Computed values

| compound | symmetry | functional | formation energy [eV per atom] |
|---|---|---|---|
| AgMg₂Nb₂O₈ | P1̄ | DFT (r2SCAN) | -2.49 |